First-principles data

monoclinic As2AuIn (space group C2/m, #12), +1.6% biaxial strain in the (001) plane by r²SCAN → maximum distance from As to its first-shell neighbors 2.561 Å, out-of-plane strain normal to (001) -1.695 %
orthorhombic AsIn4PSb2 (space group Aem2, #39), at 1.5 GPa by r²SCAN → maximum distance from As to its first-shell neighbors 2.641 Å, ΔV/V -2.679 %
MnP-type AsMo (space group Pnma, #62), +0.75% uniaxial strain along [010] by r²SCAN → maximum distance from As to its first-shell neighbors 2.982 Å, average transverse strain -0.199 %
orthorhombic AsGaIn4Sb4 (space group Imm2, #44), -0.8% biaxial strain in the (001) plane by r²SCAN → maximum distance from As to its first-shell neighbors 2.684 Å, out-of-plane strain normal to (001) 0.832 %
orthorhombic As5B2In3 (space group Imm2, #44), -1.5% biaxial strain in the (100) plane by r²SCAN → maximum distance from As to its first-shell neighbors 2.249 Å, out-of-plane strain normal to (100) 1.010 %
rhombohedral Al3AsB4N6 (space group R3m, #160), +1.6% biaxial strain in the (0001) plane by r²SCAN (remark: doubtful: a label or description may not fit the structure that was computed) → maximum distance from As to its first-shell neighbors 1.952 Å
triclinic Al5As4Ga3P4 (space group P1, #1), -1.5% uniaxial strain along [100] by GGA-PBEsol → maximum distance from As to its first-shell neighbors 2.716 Å, average transverse strain 0.644 %
monoclinic AsIn3S3 (space group Cm, #8), -1.5% biaxial strain in the (010) plane by HSE → maximum distance from As to its first-shell neighbors 2.611 Å, out-of-plane strain normal to (010) 0.587 %
monoclinic Al3AsInP2Sb (space group Cm, #8), +2% biaxial strain in the (100) plane by HSE → maximum distance from As to its first-shell neighbors 2.503 Å, out-of-plane strain normal to (100) -0.987 %
As4Te5 (space group P21/m), at 2 GPa by HSE06+D3 → maximum distance from As to its first-shell neighbors 2.638 Å, ΔV/V -10.85 %
B5N3As2 (space group Cm), +1% biaxial strain in the (001) plane by r²SCAN → maximum distance from As to its first-shell neighbors 2.058 Å, out-of-plane strain normal to (001) -0.378 %
orthorhombic As2W (space group Cmc21, #36) by r²SCAN → maximum distance from As to its first-shell neighbors 2.615 Å